Calculated properties

Formula  Symmetry  Case  Theory  Lattice thermal conductivity κ$_L$ in the c direction at 300 K from the phonon BTE with the r2SCAN functional [W/(m·K)]
triclinic dimagnesium diborate  -  temperature: 300  DFT-r2SCAN  9.73
tetragonal Ti$_2$Nb$_3$Co$_4$CuGe$_4$Si  I$\bar{4}$m2  temperature: 300  DFT-r2SCAN  11.87